According to r2SCAN, the (010) facet of Co4Ir5 (No. 71) (outermost layer Co2Ir, subsurface 3 Ir) has a surface formation energy of 2.38 J m⁻².

According to r2SCAN, the (10-10) surface of Dy3CuGeS7 (P63) (ending in half a plane of Cu over 2 S) has a surface formation energy of 0.74 J m⁻².

According to r2SCAN, the (0001) facet of Sc9Mg3O2 (No. 164) (outermost layer Sc3Mg, subsurface O) has a surface formation energy of 1.20 J m⁻².

According to r2SCAN, the (211) surface of Fe7Pt (Im-3m) (ending in half a plane of Fe over Fe3Pt) has a surface formation energy of 2.60 J m⁻².

According to r²SCAN+U, the (001) facet of α-iron(II) sulphate (outermost layer half a plane of Fe, subsurface O) has a surface formation energy of 0.74 J m⁻².

At the r2SCAN level, the (101) facet of LaCo2As2 (No. 139) (outermost layer As, subsurface Co) shows a surface formation energy of 1.17 J m⁻².

At the r²SCAN+U level, the (111) facet of chromous orthosilicate (No. 70) (outermost layer Cr, subsurface O) shows a surface formation energy of 0.77 J m⁻².

At the r2SCAN level, the (112) facet of Pd5InAs (No. 123) (outermost layer 2 Pd, subsurface PdInAs) shows a surface formation energy of 1.27 J m⁻².

At the r2SCAN level, the (111) surface of YB6 (Pm-3m) (ending in 3 B over Y) shows a surface formation energy of 1.42 J m⁻².

According to r²SCAN+U, the (10-11) facet of Ba3Mn2PtO9 (No. 166) (outermost layer half a plane of BaO, subsurface Ba) has a surface formation energy of 0.84 J m⁻².

At the r2SCAN level, the (10-1) facet of Ti3CO3 (No. 11) (outermost layer O, subsurface O and 3 Ti) shows a surface formation energy of 1.55 J m⁻².

At the r²SCAN+rVV10 level, the (11-2) facet of La3Y2ScTe6 (No. 12) (outermost layer La3Y2ScTe6, subsurface La3Y2ScTe6) shows a surface formation energy of 0.52 J m⁻².